{"compound": "ScTiNi2H6", "space_group": "Amm2", "method": "r2SCAN meta-GGA", "intensity reflection coefficient at 450 nm [%]": 45, "intensity reflection coefficient at 550 nm [%]": 42, "intensity reflection coefficient at 633 nm [%]": 40, "intensity reflection coefficient at 650 nm [%]": 41}
{"compound": "La4NSeS2", "space_group": "P2/m", "method": "r2SCAN meta-GGA", "intensity reflection coefficient at 450 nm [%]": 16, "intensity reflection coefficient at 550 nm [%]": 8, "intensity reflection coefficient at 633 nm [%]": 36, "intensity reflection coefficient at 650 nm [%]": 43}
{"compound": "Y3IrAl3GeSi", "space_group": "P-6", "method": "r2SCAN meta-GGA", "intensity reflection coefficient at 450 nm [%]": 51, "intensity reflection coefficient at 550 nm [%]": 49, "intensity reflection coefficient at 633 nm [%]": 49, "intensity reflection coefficient at 650 nm [%]": 49}
{"compound": "Nb2RuPd", "space_group": "P4/mmm", "method": "r2SCAN meta-GGA", "intensity reflection coefficient at 450 nm [%]": 60, "intensity reflection coefficient at 550 nm [%]": 65, "intensity reflection coefficient at 633 nm [%]": 64, "intensity reflection coefficient at 650 nm [%]": 64}
{"compound": "Ti3RhGa2", "space_group": "P4/mmm", "method": "r2SCAN meta-GGA", "intensity reflection coefficient at 450 nm [%]": 50, "intensity reflection coefficient at 550 nm [%]": 51, "intensity reflection coefficient at 633 nm [%]": 54, "intensity reflection coefficient at 650 nm [%]": 55}
{"compound": "Ba3Cu4As4", "space_group": "C2/m", "method": "r2SCAN meta-GGA", "intensity reflection coefficient at 450 nm [%]": 37, "intensity reflection coefficient at 550 nm [%]": 42, "intensity reflection coefficient at 633 nm [%]": 43, "intensity reflection coefficient at 650 nm [%]": 43}
{"compound": "La6Pt5", "space_group": "C2/m", "method": "r2SCAN meta-GGA", "intensity reflection coefficient at 450 nm [%]": 22, "intensity reflection coefficient at 550 nm [%]": 62, "intensity reflection coefficient at 633 nm [%]": 67, "intensity reflection coefficient at 650 nm [%]": 67}
{"compound": "WRuB", "space_group": "C2/m", "method": "r2SCAN meta-GGA", "intensity reflection coefficient at 450 nm [%]": 56, "intensity reflection coefficient at 550 nm [%]": 57, "intensity reflection coefficient at 633 nm [%]": 53, "intensity reflection coefficient at 650 nm [%]": 53}
{"compound": "ScIrPdAl", "space_group": "F-43m", "method": "r2SCAN meta-GGA", "intensity reflection coefficient at 450 nm [%]": 33, "intensity reflection coefficient at 550 nm [%]": 41, "intensity reflection coefficient at 633 nm [%]": 48, "intensity reflection coefficient at 650 nm [%]": 50}
{"compound": "VCoIr2", "space_group": "P4/mmm", "method": "r2SCAN meta-GGA", "intensity reflection coefficient at 450 nm [%]": 69, "intensity reflection coefficient at 550 nm [%]": 68, "intensity reflection coefficient at 633 nm [%]": 68, "intensity reflection coefficient at 650 nm [%]": 68}
{"compound": "La8RhAg2", "space_group": "C2/m", "method": "r2SCAN meta-GGA", "intensity reflection coefficient at 450 nm [%]": 55, "intensity reflection coefficient at 550 nm [%]": 63, "intensity reflection coefficient at 633 nm [%]": 66, "intensity reflection coefficient at 650 nm [%]": 66}
{"compound": "MgIrGa3", "space_group": "P2_1/m", "method": "r2SCAN meta-GGA", "intensity reflection coefficient at 450 nm [%]": 55, "intensity reflection coefficient at 550 nm [%]": 57, "intensity reflection coefficient at 633 nm [%]": 59, "intensity reflection coefficient at 650 nm [%]": 59}